First-principles data

Within RPBE ΔSCF on r2SCAN+rVV10 geometries, a surface Mo atom (bonded to 10 Mo, and to Ti and I of the adsorbate; level with the adsorbate-free surface's top heavy atom; one of 4 alike) beside reacted TiI4 (split into I3Ti (on Mo) and I (on Mo)) on bare Mo(110) (coverage 0.89 per nm²) (remark: its lab check passed, but had no case like this; other products may be lower) is found to have a Mo 3d5/2 binding energy (referenced to the Fermi level, calibrated to one measured line) of 227.57 eV and a ΔEB(Mo 3d5/2) relative to the substrate line of -0.33 eV.